DFT results

Mg4ZrAu5 (P4/mmm) by r2SCAN -> imaginary dielectric function ε_2 (interband only) at 0.5 eV 118, imaginary dielectric function ε_2 (interband only) at 0.75 eV 55, imaginary dielectric function ε_2 (interband only) at 1 eV 33, imaginary dielectric function ε_2 (interband only) at 1.25 eV 25, imaginary dielectric function ε_2 (interband only) at 1.5 eV 25, imaginary dielectric function ε_2 (interband only) at 2 eV 15
CuGa4InTe8 (#111) by r2SCAN+rVV10 -> hull distance 11 meV atom⁻¹, cohesive energy 3.15 eV per atom, calculated density 5.74 g/cm^3, formation energy with SOC -0.359 eV per atom
PaON (F-43m) by r2SCAN -> VB1–VB2 splitting 1.00 eV
Cu10ScSr (#47) by r2SCAN -> plasma frequency 5.10 eV, square root of the mean-square Fermi velocity 5.31 ×10⁵ m/s, ρ·λ 11.3 ×10⁻¹⁶ Ω m², smallest principal plasma frequency 3.69 eV, ħω_p (max) 6.80 eV, ρ × λ (best axis) 7.11 ×10⁻¹⁶ Ω m²